Simulation summary

Crystal; Case; Functional; Remark; Result
gaseous Ge(NMe2)⁻; anion of: (dimethylamido)germanium; ωB97M-V//ωB97X-D3(BJ); a ground state's spin is unsure; spin multiplicity of the ground state 3
gaseous Os(PF3)5; -; ωB97M-V//PBE0-D3(BJ); -; ground-state spin multiplicity 1
gaseous Co(NH2)⁻; anion of: amidocobalt; ωB97M-V//ωB97X-D3(BJ); -; spin multiplicity of the ground state 4
gaseous LaMe⁻; anion of: methyllanthanum; ωB97M-V//ωB97X-D3(BJ); -; spin multiplicity of the ground state 2
gaseous Si(NCO)2; name: bis(isocyanato)silicon; ωB97M-V//ωB97X-D3(BJ); -; spin multiplicity of the ground state 1
gaseous W(CO)4(NCMe)⁻; anion of: (acetonitrile)tetracarbonyltungsten; ωB97M-V//ωB97X-D3(BJ); -; spin multiplicity of the ground state 2
gaseous ZrCpMe⁺; cation of: (cyclopentadienyl)(methyl)zirconium; ωB97M-V//ωB97X-D3(BJ); -; spin multiplicity of the ground state 2
gaseous Fe(C2H4)(CO)4; -; ωB97M-V//PBE0-D3(BJ); -; ground-state spin multiplicity 1
gaseous W(PH3)⁺; cation of: (phosphine)tungsten; ωB97M-V//ωB97X-D3(BJ); -; spin multiplicity of the ground state 6
gaseous IrClBr3⁺; cation of: tribromochloroiridium; ωB97M-V//ωB97X-D3(BJ); -; spin multiplicity of the ground state 1
gaseous WClBr2⁺; cation of: dibromochlorotungsten; ωB97M-V//ωB97X-D3(BJ); a ground state's spin is unsure; spin multiplicity of the ground state 3
gaseous SbO⁻; anion of: antimony monoxide; ωB97M-V//ωB97X-D3(BJ); -; spin multiplicity of the ground state 3
gaseous AlMe(OH2); name: aqua(methyl)aluminium; ωB97M-V//ωB97X-D3(BJ); -; spin multiplicity of the ground state 1
gaseous RuCpCl(CO)⁻; anion of: carbonylchloro(cyclopentadienyl)ruthenium; ωB97M-V//ωB97X-D3(BJ); -; spin multiplicity of the ground state 2
gaseous MoOClI⁺; cation of: chloroiodooxomolybdenum; ωB97M-V//ωB97X-D3(BJ); -; spin multiplicity of the ground state 2
gaseous WCl⁻; anion of: tungsten monochloride; ωB97M-V//ωB97X-D3(BJ); -; spin multiplicity of the ground state 5
gaseous SeOF3⁺; cation of: trifluorooxoselenium; ωB97M-V//ωB97X-D3(BJ); -; spin multiplicity of the ground state 1
gaseous GeHI; name: iodogermylene; ωB97M-V//ωB97X-D3(BJ); -; spin multiplicity of the ground state 1
gaseous HfH3; -; ωB97M-V//PBE0-D3(BJ); -; ground-state spin multiplicity 2
gaseous FeCp(SiH3)(CO)2⁺; cation of: dicarbonyl(cyclopentadienyl)(silyl)iron; ωB97M-V//ωB97X-D3(BJ); -; spin multiplicity of the ground state 2
gaseous ReO(NH2)⁺; cation of: amidooxorhenium; ωB97M-V//ωB97X-D3(BJ); -; spin multiplicity of the ground state 4
gaseous Co(OMe)2⁺; cation of: dimethoxocobalt; ωB97M-V//ωB97X-D3(BJ); -; spin multiplicity of the ground state 5
gaseous MoO⁻; anion of: molybdenum monoxide; ωB97M-V//ωB97X-D3(BJ); a ground state's spin is unsure; spin multiplicity of the ground state 4
gaseous ZrCpF; name: (cyclopentadienyl)fluorozirconium; ωB97M-V//ωB97X-D3(BJ); -; spin multiplicity of the ground state 3
gaseous IrCp(PH3)⁺; cation of: (cyclopentadienyl)(phosphine)iridium; ωB97M-V//ωB97X-D3(BJ); -; spin multiplicity of the ground state 2
gaseous Ge(iPr-amd)2; iPr-amd: N,N'-diisopropylacetamidinato; ωB97M-V//PBE0-D3(BJ); -; ground-state spin multiplicity 1
gaseous Mo(CO)5(N2)⁻; in loosely held pieces, anion of: pentacarbonyl(dinitrogen)molybdenum; ωB97M-V//ωB97X-D3(BJ); -; spin multiplicity of the ground state 2
gaseous MoEtCl3; name: trichloro(ethyl)molybdenum; ωB97M-V//ωB97X-D3(BJ); -; spin multiplicity of the ground state 3
gaseous Rh(NMe2)2⁺; cation of: bis(dimethylamido)rhodium; ωB97M-V//ωB97X-D3(BJ); "a ground state's spin is unsure; spin-contaminated"; spin multiplicity of the ground state 1
gaseous MoCl4(PMe3)2; name: tetrachlorobis(trimethylphosphine)molybdenum; ωB97M-V//ωB97X-D3(BJ); -; spin multiplicity of the ground state 3
gaseous SrH⁻; anion of: strontium monohydride; ωB97M-V//ωB97X-D3(BJ); -; spin multiplicity of the ground state 1
gaseous Sb(OH)2⁻; anion of: dihydroxoantimony; ωB97M-V//ωB97X-D3(BJ); -; spin multiplicity of the ground state 1